First-principles data

| formula | space group | case | theory | remark | result |
|---|---|---|---|---|---|
| gaseous SiF(OMe)2 | - | name: fluorodimethoxosilicon | B2GP-PLYP-D3(BJ)//ωB97X-D3(BJ) | not checked against measurements | vertical ionization potential 8.38 eV; first adiabatic ionization energy 6.81 eV; vertical electron affinity 0.71 eV; adiabatic electron affinity 1.59 eV; vertical detachment energy of the anion 2.48 eV |
| rutile TiO2 with 1 Al for Ti and 1 interstitial H in 8 formula units | - | lowest arrangement found, (110) film clamped to the lattice of RuO2, space group P1, the ideal rutile cell's axes a ≤ b, single domain at 0 K and fixed strain | DFT-LDA | the same calculation in r2SCAN+rVV10 missed its lab check; the cell is polar, so this may be a frozen ferroelectric's response; undoped rutile TiO2 comes out much too soft | mean static dielectric constant ε0 120; static relative permittivity along the film normal 121; total (electronic + ionic) dielectric constant along a 83.8; static relative permittivity along the b axis 102; total (ionic + electronic) dielectric constant in the c direction 175 |
| anatase TiO2 supercell of 8 formula units with 4 Ti replaced by Sc and 2 O vacancies | - | lowest arrangement found, stress-free, space group C2/m, the ideal anatase cell's axes a ≤ b | DFT (PBEsol) | the same calculation in PBEsol on the r2SCAN+rVV10 structure missed its lab check; the anatase cell is partly reconstructed | optical dielectric constant along the a axis 4.50; b-axis optical permittivity 4.67; ε∞ (E ∥ c) 4.80 |
| W-terminated WC-type WC(0001) / fcc Cu(111) junction | - | listed from the bottom up, matched at 3:4 surface cells, strained by up to 0.1%, each crystal's close-packed rows turned from the last one's by 30° | r2SCAN + Landauer transport | this method missed its lab check on sharp joins of pure metals; an idealized interface | specific resistance 18.3 fΩ m²; ⟨R⟩ for electrons incident from the bottom WC 78.4 %; mean reflection coefficient for electrons arriving from the top Cu layer 95.7 %; Landauer–Büttiker conductance per unit area 0.04771 ×10¹⁵ S/m² |
| an O vacancy near the interface of Al2O3 on Al0.25Ga0.75N(0001) | - | 0.8 Å into the amorphous Al2O3 from interface 1, the Ga face, (0001), of Al0.25Ga0.75N against Al2O3, total charge 0, reaction: the O vacancy + H2 → 2 H on its cations | r2SCAN + transition-state theory with a kT/h prefactor | one path at one site in one model; an end point may not be fully relaxed; more than one step, with one saddle converged; not checked against measurements | log₁₀ of the forward reaction rate (s⁻¹) including zero-point energy at 125 °C 7.0; log₁₀ of the forward reaction rate (s⁻¹) including zero-point energy at 400 °C 9.7 |
| gaseous WHF⁻ | - | quartet, anion of: fluorohydridotungsten | r2SCAN-D4//ωB97X-D3(BJ) | a ground state's spin is unsure | sextet–quartet electronic energy gap, E(sextet) − E(quartet) -0.13 eV |
| orthorhombic disilicon dinitride oxide | #36 | C–C defect pair (C_N–C_N), charge +2, C1 symmetry, local vibrational mode: the 2nd highest of 2, mainly a stretch of Si-C, in a phonon gap | r2SCAN meta-GGA | the structure may be metastable in r2SCAN; may lie within the host's longitudinal optical band | KE(C)/KE(mode) for one of the defect's two C atoms 0.66; fraction of the mode's kinetic energy on a Si atom 1.88 Å from the defect's C atom 0.17; fraction of the mode's kinetic energy on a Si atom 1.75 Å from the defect's C atom 0.04 |
| the gas-phase dissociative ionization e⁻ + Et2S2 → CH3CH2SS⁺ + C2H5 + 2 e⁻ | - | parent molecule: diethyl disulfide | CCSD(T)//ωB97X-D3(BJ) | not checked against measurements | thermochemical reaction threshold ΔE(0 K) 10.89 eV |
| clean m-HfO2(-111) | - | C atom (in C6H18HfN3; bonded to 3 H and N; one of 6 alike) of the adsorbed product of the step Hf(NMe2)4 → Hf(NMe2)3* + NMe2*, coverage 0.76 per nm² | HSE06 ΔSCF on r2SCAN+rVV10 geometries | its lab check passed, but had no case like this; the product may have lower forms | BE(C 1s) relative to E_vac of the surface prior to adsorption (single-line experimental calibration) 291.00 eV |
| cubic elemental silver | #225 | in tension along [110], other stresses relaxed | r2SCAN meta-GGA | - | true stress at 8.8% elongation 2.64 GPa; true stress at 10% elongation 2.42 GPa |
| gas-phase electron–As2H4 collision process yielding the AsH2AsH⁺ fragment ion, a neutral H atom and 2 free electrons | - | parent molecule: diarsane | r2SCAN-D4//ωB97X-D3(BJ) | - | thermochemical reaction threshold ΔE(0 K) 11.19 eV |
| H-terminated Si(110) (apart from the reaction site) | - | gain peak (mostly the Si-H stretch of SiH bonded to three Si) in the infrared difference spectrum (after less before, reacting groups only, field normal to the surface, 20 cm-1 line width) of the step Cl* + H* → HCl(g) (at two bonded surface atoms (Ge-Cl and Ge-H)), 1.3 nm² cell | r2SCAN+rVV10 | the product may have lower forms | vibrational frequency in the harmonic approximation 2140 1/cm |
| the second transition state in the aqueous cleavage of the Si-O bond of SiF3-OB(OH)2 (a cluster model of borosilicate glass) by F⁻ | - | 3 further explicit waters, etchant at 1 mol/L, associative path; at this point: Si-O forms | ωB97M-V/SMD//B3LYP-D4 | - | Wiberg bond index of the Si–O bond to the leaving group 0.63; IAO partial charge of the central Si 2.04 e; leaving-oxygen IAO charge -0.88 e; Wiberg bond index (WBI) for the incipient Si–O bond 0.06 |
| OsAl | Pm-3m | randomly placed Os vacancies, 6.1 per 100 lattice sites, or 12% of the Os sites | DFT (PBEsol) | - | Fermi-level DOS per atom 0.68 states/(eV atom) |
| a-InGaZnO4 (cooling rate 270 K/ps) | - | Zn atom (bonded to 4 O at 1.92 to 2.15 Å), defect-free, quenched sample 7 | HSE06 on r2SCAN geometries | such values missed their lab check; a learned potential made the glass | ⁶⁷Zn NQCC (C_Q) 30.6 MHz |
| the Σ17 (334)[1-10] symmetric tilt grain boundary in CsCl-type RuAl | - | - | r2SCAN meta-GGA | - | min. Al-Al interatomic distance, d_min 2.44 Å; nearest-neighbor Al-Ru distance (shortest) 2.39 Å; min. Ru-Ru interatomic distance, d_min 2.29 Å |
| L12 AuCu3 | #221 | r2SCAN structure | HSE06 hybrid DFT | - | ρ₀ × λ, isotropic constant electron mean free path 9.50 ×10⁻¹⁶ Ω m² |
| clean monoclinic ZrO2(-111) | - | ordered monolayer of the carboxylic acid C13H26O2 (R-COOH → RCOO* + H*, R = dodecyl, H* on a surface anion), 2.25 molecules per nm², 1 per cell | rev-vdW-DF2 | this kind of calculation missed its lab check; such tilts were far too large | tail-group tilt (from surface normal) 68 degrees |
| bare Co(0001) | - | surface Co atom (bonded to 9 Co, and to F of the adsorbate; level with the adsorbate-free surface's top heavy atom; one of 6 alike) beside reacted NF3 (split into N (on Co) and 3 × F (on Co)), coverage 1.19 per nm² | RPBE ΔSCF on r2SCAN+rVV10 geometries | its lab check passed, but had no case like this; other products may be lower; about the mean of a spin-split line | Co 2p3/2 BE shift from the substrate signal -0.16 eV |
| fragmentation of Ta(CH3C(CH2)CH3)Br4 into TaBr4 and CH3C(CH2)CH3 (all adsorbed) on the aluminum-terminated (110) facet of Al3Ta | - | - | RPBE//rev-vdW-DF2 | this method puts whole depositions too far uphill | ΔE_rxn (species adsorbed separately) -1.32 eV |
| amorphous Al2O3 with a surface OH density of 7.2 nm⁻² | - | S atom (in CH3O3S; bonded to 3 O and C) of reacted MeSO3H (split into CH3O3S (on Al) and H (on O)), coverage 0.90 per nm² | PBEsol ΔSCF on r2SCAN+rVV10 geometries | its lab check passed, but had no case like this; one small patch, and a learned potential made the glass; the surface is metastable, as it has a lower form; other products may be lower | BE(S 2p3/2) relative to E_vac of the surface prior to adsorption (single-line experimental calibration) 173.60 eV |
| rhombohedral PZT 50/50 | #160 | vanadium-for-Zr substitution | DD-RSH-CAM | this method missed its lab check on levels | ZPL energy for electron capture by the 0 charge state 2.30 eV; reorganisation energy λ for electron capture by a centre of charge 0 1.60 eV; mean phonon energy Eph for capture of an electron by the 0 charge state 81 meV; classical electron capture barrier for charge state 0 0.07 eV |
| a-In–Ga–Zn–O with cation ratio In:Ga:Zn = 1:2:1 | - | In atom (with a share of the trapped electrons; neighbours O at 2.15, 2.15 and 2.15 Å; nearest metal Ga at 2.67 Å; 2.5 Å from the defect) at interstitial H (charge -1; as a hydroxyl; nearest metals Ga at 2.4 Å, In at 2.5 Å, Ga at 3.0 Å, In at 3.3 Å and Ga at 3.3 Å) | LAK on r2SCAN geometries | such values missed their lab check, which had only other elements; a learned potential made the glass; metals trap two of the electrons, and in HSE06 such forms are almost never as stable as charge +1; includes a lasting rearrangement of the glass; the sign means little, as η is near 1 | C_Q(¹¹⁵In) -371 MHz; quadrupole asymmetry parameter η 0.90 |
| C6* (ring) → C6* (chain) on Ir(111) | - | chain-C6: a chain of bare carbon atoms, ring-C6: a ring of bare carbon atoms | rev-vdW-DF2 | not checked against measurements | ΔE_rxn (species adsorbed separately) 0.16 eV |